Relaxed structures from a DFT study of these cases:
- an N vacancy with added H near the interface of Si3N4 on the polar faces of GaN
- an N vacancy near the interface of Si3N4 on the polar faces of GaN

They can include metastable forms and reference structures, such as a clean host or a free molecule. Learned potentials proposed many of the starting structures, and made any amorphous part.

A periodic cell (Ga75H22N145Si50, charge -1, net moment 1 μB), relaxed in r2SCAN:
292
Lattice="11.4786 0 0 -0.4415 11.4701 0 -0.2932 -0.2245 23.9293" pbc="T T T"
N 10.182 1.235 0.432
N 0.062 6.63 0.537
N 9.201 4.403 0.682
N 1.708 0.431 0.832
N 7.005 1.971 0.787
N 3.853 2.709 0.843
N 0.781 3.57 0.833
N 6.146 4.983 0.77
N 10.573 9.637 0.774
N 4.319 11.075 0.798
N 3.093 5.783 0.874
N 8.342 7.341 0.895
N 5.292 8.079 0.886
N 2.216 8.86 0.868
N 7.447 10.433 0.982
Ga 8.749 2.5 1.255
Ga 10.163 7.842 1.342
Ga 9.264 10.976 1.309
Ga 0.427 1.678 1.358
Ga 5.707 3.174 1.419
Ga 10.968 4.877 1.422
Ga 1.813 7.032 1.38
Ga 0.876 10.182 1.398
Ga 6.544 0.281 1.456
Ga 3.391 0.894 1.469
Ga 2.607 4.092 1.47
Ga 7.862 5.561 1.463
Ga 4.781 6.281 1.46
Ga 7.041 8.625 1.492
Ga 3.972 9.32 1.57
N 0.376 1.747 3.331
N 8.808 2.507 3.266
N 10.983 4.836 3.338
N 10.152 7.847 3.294
N 9.263 10.954 3.276
N 6.545 0.201 3.397
N 3.491 0.941 3.413
N 5.664 3.261 3.371
N 2.587 4.005 3.405
N 7.889 5.549 3.375
N 4.85 6.353 3.424
N 1.72 7.093 3.359
N 7.109 8.639 3.367
N 0.85 10.124 3.364
N 3.985 9.326 3.493
Ga 1.696 0.452 3.997
Ga 10.11 1.244 3.989
Ga 7.021 1.996 3.967
Ga 3.911 2.733 4.034
Ga 0.818 3.514 3.998
Ga 9.221 4.272 3.983
Ga 6.111 5.037 4.034
Ga 3.055 5.814 3.996
Ga -0.023 6.606 4.022
Ga 8.391 7.342 3.993
Ga 2.164 8.863 4.046
Ga 10.557 9.649 3.967
Ga 7.493 10.438 3.976
Ga 4.363 11.144 4.082
Ga 5.425 8.097 4.268
N 7.003 1.976 5.933
N 9.208 4.275 5.932
N 2.964 5.752 5.946
N 8.361 7.341 5.929
N 10.515 9.654 5.924
N 7.472 10.448 5.921
N 1.67 0.467 5.968
N 10.087 1.229 5.951
N 3.886 2.749 5.984
N 0.784 3.499 5.952
N 6.113 4.985 5.971
N -0.064 6.587 5.966
N 2.084 8.903 5.983
N 4.314 11.206 6.017
Ga 6.838 8.609 6.357
Ga 7.869 5.568 6.544
Ga 6.554 0.189 6.585
Ga 3.421 0.985 6.635
Ga 0.358 1.732 6.625
Ga 8.753 2.493 6.578
Ga 5.666 3.215 6.6
Ga 2.543 4.003 6.604
Ga 10.97 4.796 6.583
Ga 4.741 6.234 6.607
Ga 1.721 7.096 6.595
H 4.318 7.833 6.63
Ga 10.087 7.883 6.584
Ga 0.779 10.162 6.621
Ga 9.2 10.909 6.592
Ga 3.859 9.418 6.673
N 6.918 8.601 8.398
N 8.741 2.494 8.536
N 10.976 4.789 8.541
N 7.86 5.555 8.489
N 1.699 7.091 8.543
N 10.079 7.904 8.54
N 6.521 0.19 8.555
N 3.414 0.978 8.594
N 0.362 1.722 8.604
N 5.649 3.217 8.555
N 2.548 4.009 8.568
N 4.766 6.238 8.585
N 3.838 9.398 8.631
N 0.781 10.156 8.6
N 9.18 10.9 8.56
Ga 9.187 4.301 9.115
Ga -0.079 6.604 9.125
Ga 8.279 7.364 9.057
Ga 5.183 8.07 9.102
Ga 7.396 10.356 9.123
Ga 10.057 1.216 9.186
Ga 6.98 1.964 9.184
Ga 3.876 2.754 9.225
Ga 0.807 3.508 9.242
Ga 6.118 4.998 9.159
Ga 2.985 5.791 9.203
Ga 2.092 8.865 9.236
Ga 4.294 11.164 9.196
Ga 1.682 0.443 9.293
Ga 10.511 9.676 9.269
N 9.181 4.336 11.045
N 8.315 7.377 10.996
N 10.042 1.236 11.131
N 6.13 4.974 11.115
N -0.082 6.633 11.051
N 5.221 8.039 11.06
N 7.403 10.376 11.118
N 4.256 11.105 11.134
N 6.978 1.95 11.158
N 3.879 2.758 11.186
N 0.806 3.521 11.246
N 2.978 5.797 11.154
N 2.113 8.83 11.195
N 1.702 0.429 11.291
N 10.531 9.739 11.311
Ga 10.941 4.866 11.642
Ga 6.467 0.141 11.706
Ga 8.756 2.561 11.689
Ga 7.857 5.625 11.696
Ga 4.779 6.245 11.69
Ga 10.061 7.892 11.707
Ga 6.972 8.577 11.682
Ga 3.91 9.278 11.728
Ga 5.658 3.212 11.775
Ga 1.651 7.047 11.815
Ga 9.097 10.987 11.834
Ga 3.478 0.969 11.873
Ga 0.323 1.708 11.857
Ga 2.582 4.051 11.926
Ga 0.902 10.1 12.013
H 0.17 1.522 13.396
N 6.092 -0.036 13.54
H 3.822 1.143 13.469
N 8.931 2.946 13.545
N 10.779 5.196 13.579
N 8.071 5.773 13.619
N 4.997 6.094 13.595
N 9.981 7.814 13.614
N 6.969 8.275 13.58
N 1.387 7.118 13.741
N 4.044 8.668 13.737
N 2.939 4.262 13.802
N 9.007 -0.015 13.924
N 5.567 3.128 13.861
H -0.026 4.532 13.993
N 1.556 9.807 13.964
H 6.538 3.37 14.09
Si 9.135 4.568 14.071
Si 8.387 7.415 14.136
H 4.252 9.609 14.108
Si 5.481 7.602 14.183
Si 4.547 4.639 14.348
Si -0.234 6.832 14.254
H 0.432 2.656 14.442
Si 5.557 1.303 14.545
Si 2.373 8.326 14.477
H 9.309 10.957 14.461
Si 6.945 11.163 14.613
Si 8.813 1.704 14.7
N 0.539 3.39 15.149
N 7.23 1.362 15.261
Si 2.164 3.891 15.267
Si 0.885 10.589 15.254
N 1.509 0.797 15.505
N 9.189 4.324 15.74
N 10.66 10.634 15.678
N 3.355 2.722 15.85
N 8.46 7.849 15.848
N 4.64 0.436 15.9
N 10.077 1.826 15.903
N 5.685 7.637 15.898
N 6.582 10.162 15.925
N -0.397 6.781 16.007
N 4.703 4.816 16.082
Si 10.597 3.451 16.165
N 2.795 8.031 16.169
Si -0.119 0.797 16.275
Si 3.01 1.159 16.28
H 9.036 5.116 16.35
N 1.948 5.24 16.398
Si 7.029 8.575 16.436
Si 9.797 7.577 16.891
Si 4.368 7.913 16.896
N 1.283 10.022 16.899
Si 5.263 10.851 16.914
H 6.41 2.035 17.05
Si 4.533 3.324 16.974
Si 0.494 5.743 17.144
Si 3.444 5.376 17.201
Si -0.37 10.191 17.298
N 4.243 9.562 17.529
N 11.062 4.198 17.605
Si 2.506 9.156 17.6
N 5.69 2.341 17.712
H 6.81 6.033 17.837
N 2.592 1.333 17.931
N 10.297 8.907 17.936
N -0.152 0.31 18
N 9.395 6.425 18.083
N 4.063 6.682 18.097
N 7.084 8.753 18.149
N 6.851 0.106 18.169
N 3.497 3.984 18.196
H 2.049 0.592 18.348
N 0.606 6.738 18.58
H 8.737 2.127 18.66
Si 7.927 5.979 18.793
Si 2.675 2.713 18.939
Si 7.37 10.347 18.876
Si 10.061 3.874 19.048
Si 5.913 1.262 19.148
N 9.641 2.194 19.122
N 8.356 4.414 19.334
N 2.109 8.837 19.335
Si 10.362 0.675 19.421
Si 10.569 6.499 19.365
N 8.978 10.66 19.501
Si 10.11 9.285 19.642
Si 6.504 8.113 19.719
Si 4.279 6.263 19.821
Si 1.607 7.255 19.937
N 4.979 -0.077 19.952
N 1.299 3.013 19.961
N 3.816 2.285 20.127
N 10.932 4.964 20.067
N 5.43 4.888 20.162
N 7.504 6.85 20.246
N 2.567 5.846 20.264
N 9.907 7.757 20.311
N 4.897 7.909 20.27
N 6.641 9.742 20.314
N 6.404 2.463 20.364
Si 7.12 4.027 20.44
N 2.147 0.305 20.514
Si 1.127 4.64 20.608
N -0.026 9.88 20.592
Si 1.722 10.05 20.587
Si 3.781 0.724 20.807
Si 4.9 3.356 20.758
Si 4.784 9.727 20.807
N 10.994 0.925 21.133
Si 1.135 1.586 21.057
H -0.386 10.695 21.107
Si 8.706 7.362 21.467
H 0.17 8.221 21.516
N 0.713 7.358 21.554
N 3.142 9.863 21.679
Si 7.268 10.085 21.913
N 8.37 0.28 22.141
N 7.373 4.294 22.174
N 0.785 4.821 22.315
N 8.222 8.743 22.303
N 4.527 3.624 22.416
N 9.562 6.019 22.357
N 5.535 10.136 22.401
H 7.572 0.816 22.502
N 4.085 0.921 22.482
Si 9.812 1.254 22.505
N 1.685 2.292 22.535
N 10.134 3.03 22.512
H 5.501 6.107 22.559
Si -0.146 6.232 22.653
Si 8.982 4.389 22.838
Si 0.393 3.347 23.044
Si 5.793 4.715 22.955
Si 4.058 10.808 22.978
Si 3.44 2.392 23.056
H 10.222 9.402 23.682
H 8.012 7.228 23.812
H 4.982 7.904 23.796
H 2.01 8.645 23.777
H 6.978 10.176 23.92

A periodic cell (Ga75H22N145Si50, charge -1, net moment 1 μB), relaxed in r2SCAN:
292
Lattice="11.4786 0 0 -0.4415 11.4701 0 -0.2932 -0.2245 23.9293" pbc="T T T"
H 7.236 10.279 0.018
N 10.149 1.218 0.448
N 0.02 6.62 0.545
N 9.178 4.391 0.682
N 6.134 4.959 0.745
N 1.671 0.427 0.829
N 6.988 1.946 0.784
N 3.832 2.711 0.831
N 0.756 3.556 0.838
N 3.033 5.768 0.814
N 5.247 8.067 0.848
N 2.128 8.846 0.782
N 10.517 9.627 0.786
N 4.293 11.102 0.754
N 8.292 7.344 0.923
N 7.401 10.384 1.008
Ga 8.727 2.485 1.261
Ga 9.211 10.956 1.336
Ga 0.391 1.67 1.369
Ga 5.69 3.154 1.408
Ga 10.944 4.865 1.425
Ga 4.736 6.239 1.36
Ga 1.779 7.024 1.365
Ga 10.121 7.83 1.36
Ga 3.883 9.338 1.414
Ga 0.824 10.177 1.384
Ga 6.52 0.257 1.453
Ga 3.357 0.897 1.451
Ga 2.58 4.089 1.469
Ga 7.84 5.548 1.462
Ga 6.973 8.593 1.556
N 0.34 1.738 3.343
N 8.789 2.487 3.27
N 10.97 4.826 3.34
N 4.815 6.256 3.305
N 1.701 7.089 3.346
N 10.099 7.833 3.314
N 3.863 9.389 3.3
N 9.188 10.916 3.312
N 6.52 0.172 3.4
N 3.454 0.954 3.394
N 5.657 3.233 3.36
N 2.571 4.011 3.41
N 7.881 5.529 3.373
N 0.791 10.123 3.354
N 6.972 8.576 3.458
Ga 1.669 0.446 3.99
Ga 10.076 1.214 4.002
Ga 7.005 1.966 3.972
Ga 3.899 2.733 4.027
Ga 0.808 3.507 4.006
Ga 9.215 4.25 3.985
Ga 6.108 5.007 4.017
Ga 3.049 5.818 4.002
Ga -0.043 6.599 4.022
Ga 8.339 7.315 4.038
Ga 5.163 8.038 3.99
Ga 2.123 8.875 4.016
Ga 10.515 9.634 3.983
Ga 7.417 10.377 4.038
Ga 4.317 11.14 4.037
H 4.569 8.54 5.452
N 7.019 1.93 5.938
N 9.258 4.233 5.933
N 6.184 4.941 5.944
N 10.504 9.639 5.939
N 1.67 0.469 5.961
N 10.08 1.181 5.964
N 3.905 2.768 5.974
N 0.851 3.523 5.96
N 3.156 5.891 5.96
N -0.014 6.575 5.967
N 8.409 7.293 5.962
N 2.077 8.919 5.97
N 7.375 10.282 5.984
N 4.303 11.23 5.984
Ga 6.542 0.149 6.6
Ga 3.42 1.006 6.62
Ga 0.371 1.739 6.621
Ga 8.765 2.464 6.586
Ga 5.69 3.208 6.591
Ga 2.637 4.094 6.595
Ga 11.009 4.787 6.589
Ga 7.926 5.514 6.553
Ga 5.055 6.447 6.575
Ga 1.772 7.109 6.589
Ga 10.127 7.859 6.602
Ga 6.848 8.385 6.633
Ga 3.851 9.452 6.632
Ga 0.77 10.169 6.625
Ga 9.15 10.851 6.609
N 8.762 2.488 8.543
N 5.675 3.226 8.549
N 11.002 4.789 8.546
N 7.898 5.551 8.501
N 1.73 7.095 8.538
N 6.543 0.184 8.57
N 3.438 0.98 8.582
N 0.388 1.732 8.599
N 2.587 4.031 8.556
N 4.807 6.282 8.57
N 10.125 7.897 8.558
N 7.025 8.617 8.598
N 3.871 9.375 8.586
N 0.804 10.159 8.603
N 9.207 10.904 8.573
Ga 9.216 4.291 9.126
Ga -0.037 6.598 9.135
Ga 8.352 7.339 9.133
Ga 5.239 8.085 9.132
Ga 10.088 1.219 9.19
Ga 6.996 1.967 9.186
Ga 3.902 2.761 9.213
Ga 0.846 3.518 9.232
Ga 6.14 5.013 9.152
Ga 3.039 5.812 9.186
Ga 2.121 8.865 9.232
Ga 7.442 10.385 9.194
Ga 4.312 11.155 9.186
Ga 1.705 0.448 9.287
Ga 10.537 9.675 9.282
N 10.069 1.237 11.137
N 9.206 4.332 11.056
N 6.152 4.98 11.113
N 3.009 5.803 11.146
N -0.051 6.631 11.061
N 8.358 7.364 11.054
N 5.243 8.05 11.086
N 4.276 11.101 11.126
N 6.998 1.955 11.162
N 3.9 2.76 11.176
N 0.834 3.526 11.237
N 2.139 8.833 11.193
N 7.433 10.394 11.172
N 1.723 0.432 11.282
N 10.556 9.74 11.325
Ga 10.967 4.864 11.648
Ga 6.481 0.15 11.718
Ga 8.778 2.557 11.697
Ga 7.878 5.613 11.719
Ga 4.803 6.251 11.693
Ga 10.1 7.893 11.735
Ga 7.002 8.58 11.694
Ga 3.931 9.283 11.745
Ga 5.676 3.218 11.771
Ga 1.681 7.046 11.818
Ga 3.498 0.972 11.864
Ga 0.352 1.715 11.853
Ga 2.607 4.057 11.916
Ga 9.129 10.996 11.866
Ga 0.927 10.104 12.012
H 0.2 1.53 13.392
N 6.096 -0.028 13.548
H 3.823 1.143 13.459
N 8.946 2.942 13.554
N 10.795 5.193 13.587
N 8.083 5.767 13.64
N 5.011 6.095 13.598
N 10 7.814 13.636
N 6.985 8.273 13.594
N 1.404 7.117 13.746
N 4.057 8.672 13.749
N 2.948 4.266 13.798
N 9.019 -0.011 13.943
N 5.577 3.13 13.863
H -0.012 4.528 14.001
N 1.568 9.807 13.967
H 6.547 3.374 14.093
Si 9.152 4.564 14.082
Si 8.401 7.411 14.147
H 4.263 9.611 14.126
Si 5.495 7.602 14.189
Si 4.556 4.641 14.348
Si -0.216 6.828 14.266
H 0.441 2.649 14.448
Si 2.385 8.327 14.482
H 9.316 10.959 14.487
Si 5.568 1.311 14.553
Si 6.952 11.166 14.619
Si 8.823 1.705 14.712
N 0.549 3.384 15.153
N 7.238 1.365 15.271
Si 2.172 3.893 15.262
Si 0.89 10.584 15.257
N 1.512 0.792 15.505
N 10.665 10.628 15.684
N 3.362 2.722 15.844
N 9.204 4.318 15.75
N 4.643 0.436 15.903
N 10.087 1.824 15.914
N 5.691 7.635 15.904
N 8.468 7.849 15.857
N 6.584 10.161 15.927
N -0.388 6.778 16.018
N 4.705 4.819 16.083
Si 10.611 3.446 16.173
N 2.8 8.028 16.174
Si -0.112 0.791 16.281
Si 3.012 1.161 16.277
H 9.05 5.111 16.359
N 1.949 5.242 16.395
Si 7.035 8.575 16.438
Si 9.803 7.573 16.898
Si 4.374 7.913 16.9
N 1.287 10.018 16.902
Si 5.265 10.849 16.914
H 6.411 2.04 17.045
Si 4.533 3.327 16.973
Si 3.445 5.381 17.196
Si 0.498 5.739 17.153
Si -0.365 10.186 17.304
N 4.247 9.561 17.533
N 11.072 4.194 17.613
Si 2.509 9.152 17.603
N 5.691 2.344 17.708
H 6.81 6.033 17.831
N 2.579 1.341 17.923
N 10.302 8.902 17.944
N -0.149 0.304 18.007
N 9.396 6.422 18.088
N 4.062 6.682 18.099
N 6.855 0.106 18.167
N 3.491 3.989 18.191
N 7.086 8.752 18.151
H 2.031 0.603 18.337
H 8.744 2.122 18.643
N 0.604 6.731 18.591
Si 7.924 5.976 18.79
Si 2.662 2.721 18.929
Si 7.37 10.346 18.877
Si 10.059 3.871 19.049
Si 5.912 1.261 19.14
N 9.639 2.19 19.122
N 8.351 4.409 19.325
N 2.103 8.834 19.337
Si 10.359 0.67 19.424
Si 10.564 6.497 19.374
N 8.976 10.657 19.505
Si 10.107 9.281 19.648
Si 6.501 8.111 19.718
Si 4.276 6.261 19.822
N 4.971 -0.076 19.937
Si 1.603 7.252 19.946
N 1.29 3.015 19.961
N 3.807 2.29 20.107
N 10.922 4.962 20.075
N 5.428 4.886 20.155
N 7.496 6.845 20.244
N 2.564 5.845 20.273
N 9.896 7.756 20.32
N 4.893 7.909 20.27
N 6.637 9.741 20.312
N 6.396 2.458 20.357
Si 7.116 4.018 20.429
N 2.135 0.309 20.5
Si 1.117 4.638 20.616
N -0.03 9.875 20.599
Si 1.716 10.053 20.581
Si 4.892 3.354 20.745
Si 3.77 0.732 20.782
Si 4.777 9.728 20.797
N 10.985 0.92 21.137
Si 1.124 1.586 21.054
H -0.39 10.689 21.116
Si 8.69 7.355 21.471
H 0.161 8.217 21.524
N 0.701 7.353 21.564
N 3.136 9.872 21.666
Si 7.256 10.085 21.914
N 8.36 0.273 22.148
N 7.367 4.279 22.163
N 0.764 4.815 22.321
N 8.198 8.734 22.312
N 4.514 3.627 22.4
N 9.541 6.011 22.36
N 5.526 10.143 22.392
H 7.566 0.802 22.532
N 4.075 0.939 22.453
Si 9.8 1.243 22.512
N 1.672 2.292 22.532
N 10.12 3.017 22.52
H 5.508 6.099 22.549
Si -0.169 6.225 22.659
Si 8.967 4.378 22.84
Si 5.793 4.701 22.933
Si 4.051 10.833 22.947
Si 3.425 2.4 23.042
Si 0.377 3.339 23.049
H 1.854 8.602 23.689
H 10.144 9.388 23.695
H 7.948 7.271 23.843
H 5.02 7.895 23.76

A periodic cell (Ga75H22N145Si50, charge -2), relaxed in r2SCAN:
292
Lattice="11.4786 0 0 -0.4415 11.4701 0 -0.2932 -0.2245 23.9293" pbc="T T T"
H 7.298 10.114 0.058
N 10.149 1.208 0.444
N 0.012 6.621 0.542
N 9.171 4.395 0.681
N 6.134 4.948 0.743
N 1.676 0.414 0.817
N 6.997 1.932 0.763
N 3.831 2.699 0.824
N 0.746 3.549 0.832
N 3.023 5.758 0.796
N 2.154 8.843 0.817
N 10.53 9.62 0.789
N 4.293 11.075 0.768
N 5.248 8.054 0.886
N 8.267 7.364 0.961
N 7.407 10.334 1.037
Ga 8.727 2.484 1.265
Ga 9.216 10.94 1.345
Ga 6.538 0.236 1.435
Ga 0.396 1.657 1.366
Ga 5.694 3.137 1.4
Ga 10.94 4.864 1.428
Ga 4.722 6.23 1.385
Ga 1.777 7.018 1.368
Ga 10.107 7.833 1.373
Ga 0.837 10.167 1.399
Ga 3.361 0.884 1.453
Ga 2.577 4.08 1.459
Ga 7.832 5.557 1.468
Ga 3.908 9.313 1.498
Ga 6.927 8.568 1.69
N 0.348 1.726 3.332
N 8.796 2.499 3.268
N 5.655 3.214 3.342
N 10.963 4.829 3.341
N 4.789 6.236 3.304
N 1.69 7.083 3.341
N 10.089 7.844 3.323
N 9.209 10.921 3.31
N 6.542 0.177 3.381
N 3.463 0.942 3.387
N 2.555 3.979 3.388
N 7.873 5.545 3.377
N 3.891 9.367 3.386
N 0.809 10.115 3.363
N 6.906 8.572 3.582
Ga 1.683 0.44 3.995
Ga 10.085 1.224 4.001
Ga 7.013 1.969 3.966
Ga 3.897 2.723 4.021
Ga 0.796 3.498 4
Ga 9.201 4.271 3.996
Ga 6.09 4.999 3.991
Ga 3.022 5.785 3.981
Ga -0.052 6.606 4.025
Ga 2.139 8.861 4.042
Ga 10.532 9.64 3.996
Ga 7.436 10.392 4.05
Ga 4.345 11.146 4.044
Ga 8.321 7.341 4.073
Ga 5.058 7.986 4.317
N 7.04 1.975 5.929
N 9.225 4.301 5.942
N 6.153 4.922 5.913
N 2.993 5.759 5.936
N 1.696 0.466 5.963
N 10.119 1.25 5.96
N 3.897 2.753 5.97
N 0.805 3.509 5.953
N -0.032 6.601 5.968
N 8.377 7.392 5.984
N 2.223 8.898 5.982
N 10.582 9.663 5.952
N 7.538 10.479 5.974
N 4.359 11.262 5.97
Ga 4.83 6.307 6.434
Ga 7.859 5.607 6.547
Ga 4.222 9.346 6.499
Ga 6.588 0.204 6.591
Ga 3.455 0.976 6.61
Ga 0.395 1.739 6.623
Ga 8.778 2.513 6.58
Ga 5.684 3.207 6.575
Ga 2.574 4.019 6.6
Ga 10.992 4.811 6.583
Ga 1.77 7.113 6.576
Ga 10.119 7.893 6.598
Ga 0.885 10.141 6.617
Ga 9.271 10.931 6.617
H 6.112 7.283 6.744
Ga 6.874 8.743 6.673
N 8.777 2.509 8.543
N 5.679 3.239 8.539
N 11.005 4.801 8.547
N 7.888 5.583 8.5
N 4.771 6.288 8.512
N 1.734 7.094 8.53
N 3.93 9.351 8.525
N 6.577 0.209 8.569
N 3.466 0.971 8.579
N 0.412 1.736 8.606
N 2.585 4.015 8.566
N 10.142 7.916 8.561
N 0.848 10.159 8.6
N 9.256 10.932 8.588
N 7.067 8.677 8.651
Ga 9.209 4.319 9.113
Ga 6.12 5.043 9.111
Ga -0.028 6.613 9.127
Ga 8.365 7.369 9.122
Ga 5.272 8.077 9.103
Ga 4.346 11.127 9.137
Ga 10.11 1.246 9.195
Ga 7.007 1.991 9.179
Ga 3.913 2.755 9.203
Ga 0.844 3.524 9.236
Ga 3.033 5.808 9.173
Ga 2.183 8.864 9.181
Ga 7.485 10.434 9.218
Ga 1.733 0.449 9.277
Ga 10.576 9.687 9.274
N 10.084 1.253 11.145
N 9.21 4.344 11.05
N 6.153 4.994 11.089
N 3.013 5.804 11.14
N -0.044 6.64 11.059
N 8.374 7.373 11.054
N 5.262 8.044 11.073
N 4.297 11.098 11.099
N 7.007 1.968 11.161
N 3.91 2.765 11.174
N 0.837 3.534 11.244
N 2.162 8.836 11.17
N 7.458 10.414 11.192
N 1.744 0.441 11.285
N 10.578 9.751 11.329
Ga 10.969 4.876 11.641
Ga 6.493 0.159 11.708
Ga 8.787 2.57 11.692
Ga 7.88 5.625 11.702
Ga 4.808 6.256 11.683
Ga 10.111 7.904 11.73
Ga 7.016 8.59 11.679
Ga 3.95 9.28 11.717
Ga 3.526 0.971 11.834
Ga 5.686 3.236 11.757
Ga 1.691 7.057 11.802
Ga 0.368 1.722 11.854
Ga 2.612 4.062 11.909
Ga 9.153 11.008 11.87
Ga 0.95 10.106 11.993
H 0.219 1.53 13.394
N 6.097 -0.039 13.537
H 3.898 1.16 13.455
N 8.95 2.948 13.553
N 10.796 5.201 13.585
N 8.083 5.773 13.632
N 5.012 6.097 13.593
N 10.003 7.821 13.635
N 6.987 8.278 13.587
N 1.406 7.125 13.738
N 4.062 8.672 13.74
N 2.948 4.267 13.795
N 5.577 3.141 13.854
N 9.02 -0.001 13.95
H -0.011 4.535 13.994
N 1.577 9.813 13.965
H 6.546 3.378 14.093
Si 9.152 4.571 14.075
Si 8.402 7.416 14.138
H 4.27 9.615 14.105
Si 5.498 7.605 14.179
Si 4.557 4.643 14.34
Si -0.214 6.835 14.26
H 0.437 2.652 14.441
Si 5.538 1.304 14.521
Si 2.391 8.332 14.472
H 9.314 10.967 14.496
Si 6.947 11.173 14.614
Si 8.813 1.71 14.709
N 0.546 3.384 15.15
N 7.222 1.371 15.256
Si 2.17 3.893 15.257
Si 0.889 10.583 15.252
N 1.506 0.792 15.504
N 9.201 4.324 15.745
N 10.664 10.627 15.683
N 3.356 2.719 15.84
N 4.633 0.429 15.895
N 10.08 1.826 15.914
N 5.691 7.636 15.899
N 8.467 7.852 15.853
N 6.582 10.165 15.923
N -0.388 6.781 16.015
N 4.701 4.816 16.078
Si 10.607 3.448 16.166
N 2.8 8.028 16.168
Si -0.118 0.791 16.278
Si 3.008 1.157 16.275
H 9.05 5.116 16.355
N 1.945 5.24 16.394
Si 7.033 8.578 16.433
Si 9.801 7.575 16.894
Si 4.373 7.911 16.893
N 1.285 10.017 16.9
Si 5.26 10.849 16.907
H 6.397 2.028 17.034
Si 4.528 3.323 16.966
Si 3.443 5.378 17.193
Si 0.494 5.739 17.15
Si -0.367 10.186 17.303
N 4.245 9.559 17.53
N 11.067 4.195 17.609
Si 2.507 9.148 17.599
N 5.683 2.337 17.701
H 6.806 6.035 17.827
N 2.577 1.338 17.921
N 10.299 8.903 17.943
N -0.154 0.304 18.004
N 9.391 6.425 18.086
N 4.06 6.68 18.094
N 7.081 8.753 18.149
N 6.847 0.105 18.165
N 3.488 3.984 18.187
H 2.035 0.597 18.338
H 8.737 2.121 18.642
N 0.597 6.73 18.59
Si 7.919 5.978 18.788
Si 2.661 2.717 18.929
Si 7.362 10.346 18.878
Si 10.052 3.871 19.043
Si 5.902 1.258 19.138
N 9.634 2.19 19.116
N 8.345 4.409 19.319
N 2.098 8.831 19.332
Si 10.354 0.671 19.423
Si 10.557 6.498 19.375
N 8.969 10.658 19.502
Si 10.099 9.281 19.646
Si 6.496 8.112 19.717
Si 4.272 6.258 19.819
N 4.964 -0.081 19.936
Si 1.596 7.25 19.944
N 1.286 3.012 19.957
N 3.805 2.282 20.107
N 5.421 4.882 20.148
N 10.915 4.96 20.07
N 7.489 6.844 20.242
N 6.391 2.457 20.349
N 2.559 5.843 20.268
N 9.885 7.757 20.32
N 4.887 7.907 20.266
N 6.631 9.741 20.314
Si 7.111 4.017 20.427
N 2.13 0.305 20.498
Si 1.109 4.635 20.615
N -0.037 9.873 20.595
Si 1.709 10.049 20.579
Si 4.888 3.351 20.744
Si 3.765 0.723 20.787
Si 4.769 9.724 20.798
N 10.978 0.918 21.134
Si 1.118 1.583 21.052
H -0.395 10.688 21.111
Si 8.681 7.353 21.478
H 0.155 8.213 21.52
N 0.692 7.347 21.557
N 3.126 9.864 21.664
Si 7.239 10.085 21.924
N 8.349 0.269 22.155
N 7.361 4.278 22.157
N 0.753 4.811 22.316
N 8.182 8.731 22.315
N 4.51 3.618 22.396
N 9.533 6.009 22.358
N 5.512 10.134 22.392
N 4.068 0.923 22.459
Si 9.791 1.238 22.52
N 1.667 2.29 22.527
N 10.11 3.013 22.516
H 5.497 6.091 22.545
H 7.566 0.79 22.573
Si -0.176 6.222 22.664
Si 8.959 4.376 22.842
Si 5.786 4.696 22.939
Si 3.421 2.39 23.042
Si 0.368 3.334 23.047
Si 4.038 10.813 22.961
H 1.913 8.617 23.725
H 10.169 9.384 23.699
H 5.046 7.914 23.802
H 7.89 7.336 23.889
